r²SCAN+rVV10 predicts that NbAs(103) on BiAlO3(11-20) has a shortest nearest-neighbour distance across the interface of 1.86 angstrom.